DFT results

Q: What does LAK give for W4MoN5 (space group P-6m2) (+1% biaxial strain in the (0001) plane)?
A: The calculated VBM–CBM gap is 0.00 eV.

Q: What does GGA-PBEsol give for AlZnPS (space group R3m)?
A: The bulk modulus B_0 is 81 GPa.

Q: What does MACE-MPA-0 (machine-learned potential) give for Mn6ZnInC2 (space group P4/mmm)?
A: The lowest optical-branch frequency at the BZ center (negative for an imaginary mode) is 108.6 cm^-1.

Q: What does EAM (force field) give for Co2Fe5 (space group Fmmm) (-1.2% equibiaxial strain in (001))?
A: The E(ε) − E(0) is 3.773 meV atom⁻¹ and the mean biaxial stress (tension positive) is -4.492 GPa.

Q: What does GW (G₀W₀@PBE) give for Sc2InN3 (space group P-3m1) (+3% biaxial strain in the (0001) plane)?
A: The calculated VBM–CBM gap is 2.09 eV.

Q: What does GGA-PBE give for VLuNaO4 (space group I4mm)?
A: The V/N is 11.5 Å³ per atom.

Task: estimate the PBE+U result for Mo3CrAgO8 (space group Cm).
Answer: largest single-site spin moment (m_max) 3.030 μB

Q: What does GGA-PBEsol give for CdCuO2 (space group R3m) (remark: doubtful: it includes the strain energy of another functional's geometry)?
A: The enthalpy of formation is -0.61 eV atom⁻¹.

Q: What does GGA-PBEsol give for AlCoAg2 (space group Fm-3m)?
A: The largest single-site spin moment (m_max) is 1.397 μB.

Task: estimate the GGA-PBEsol result for L12 Ni3Pt (space group Pm-3m).
Answer: enthalpy of formation -0.07 eV atom⁻¹

Task: estimate the PET-OMat-S (machine-learned potential) result for NbVO4 (space group Cmmm).
Answer: V/N 11.6 Å³ per atom

Q: What does PET-OMat-S (machine-learned potential) give for ordered AlP0.2As0.8 (space group R3m) (+1% equibiaxial strain in (0001))?
A: The V/N is 23.3 Å³ per atom.

Task: estimate the GGA-PBEsol result for a free-standing 2D crystal of SnO (tin monoxide).
Answer: lattice constant a 3.792 Å, mean distance to the closest neighbouring atom 2.230 Å and separation of the outermost nuclei along the surface normal 2.348 Å

Q: What does LDA give for Bi2Te (space group P4/nmm) (at 1.5 GPa)?
A: The density of electronic states g(E) within roughly 0.2 eV on either side of the Fermi level is 0.578 states/eV per atom.

Q: What does GGA-PBE give for RuB4 (ruthenium tetraboride) (space group Pnnm) (at 6 GPa)?
A: The lattice constant a is 4.724 Å, the cell length b is 5.518 Å, the c-axis length is 3.093 Å, the density is 5.944 g/cm3, the mean distance to the closest neighbouring atom is 1.800 Å and the smallest first-neighbour distance of ruthenium is 2.095 Å.

Task: estimate the GGA-PBE result for AlBN2 (space group P3m1) (at 4 GPa).
Answer: V/N 8.2 Å³ per atom